Calculated properties

Ru (space group Fm-3m), under a constant hydrostatic pressure of 8 GPa, in tension along [111], other stresses relaxed, stress and strain counted from the hydrostatic state by DFT-r2SCAN → stiffness of the softest long-wavelength acoustic wave (at 2.5% tensile strain) 121.6 GPa
Re_Zr in a-ZrB2, mean over sites by PBEsol on r2SCAN geometries (remark: not checked against measurements; a learned potential made the glass) → substitution energy (against bulk Re and bulk Zr) 1.67 eV
surface reaction SiH3N(CH3)2_ad → SiH2N(CH3)2_ad + H_ad on Si-terminated TaSi2(10-12) in the presence of 7.9 coadsorbed Cl per nm², 1.53 nm² cell by optB88-vdW//rev-vdW-DF2 (remark: the same calculation in rev-vdW-DF2 missed its lab check on clean surfaces' barriers; the layer has a lower arrangement that the search missed; the surface itself rearranges; the layer rearranges into a higher form than its reference, and a lower one may exist; may include a further rebuilding of the surface; any barrier to entering the layer is left out) → energy of the transition state relative to the gas-phase reactant -0.46 eV
SiH3SiH2(ads) → SiH3(ads) + SiH2(ads) on Mo3Si(110) (Si termination, Si precoverage 14.8 nm⁻²), 1.35 nm² cell by optB88-vdW//rev-vdW-DF2 (remark: not checked against measurements; the surface itself rearranges; an adsorbed state may be short-lived; the layer has a lower arrangement that the search missed) → reaction energy (each species adsorbed separately) -0.76 eV